Simulation summary

Formula	Symmetry	Functional	Result	measured
Al2Au2FeLi	P-3m1	DFT (r2SCAN)	mass density 9.40 g/cm3; energy above the lowest-energy combination of other phases 117 meV per atom; cohesive energy per atom 3.73 eV atom⁻¹; electronic DOS g(E_F) 0.33 per eV per atom	-
VPt2Sb3	R-3c	r2SCAN+rVV10	mass density 10.78 g/cm3; energy above the lowest-energy combination of other phases 188 meV per atom; cohesive energy per atom 4.61 eV atom⁻¹; electronic DOS g(E_F) 0.45 per eV per atom	-
GaTlSe2	I-4m2	r2SCAN+rVV10	mass density 6.97 g/cm3; energy above the lowest-energy combination of other phases 46 meV per atom; cohesive energy per atom 3.33 eV atom⁻¹	GaTlSe2 (C2/c): density = 6.34 g/cm³ (single crystal, 293 K)
PdMgY2O5	Pna21	DFT (r2SCAN)	mass density 5.37 g/cm3; energy above the lowest-energy combination of other phases 88 meV per atom; cohesive energy per atom 5.99 eV atom⁻¹	-